1. Ti₄ReAl₃ in I4/mmm, #139: r2SCAN volume per atom 15.7 Å3/atom
2. ThHfTa2C4 in R-3m, no spin: r2SCAN volume per atom 12.9 Å3/atom